Simulation summary

Formula; Space group; Case; Theory; Remark; Result
wurtzite MgSe; P63mc; +1% biaxial strain in the (0001) plane; PBE; -; "hole effective mass (harmonic mean over directions) 0.490 m0; energy difference ΔE with respect to the unstrained lattice 1.227 meV atom⁻¹; mean biaxial stress (tension positive) 0.700 GPa"
octalithium stannate (Li8SnO6); R-3; -; PBEsol; doubtful; hole effective mass (harmonic mean over directions) 1.936 m0
calcium difluoride (CaF2); Fm-3m; -; PBE; -; hole effective mass (harmonic mean over directions) 2.039 m0
MgCN2; R-3m; -; PBEsol; -; "hole effective mass (harmonic mean over directions) 1.176 m0; G_VRH 25.62 GPa; VRH-averaged elastic modulus E 70.95 GPa; C11 147.4 GPa; C12 45.21 GPa"